Ba2Pd6InSi (R-3m, #166)
functional: r2SCAN
N(EF): 0.77 per eV per atom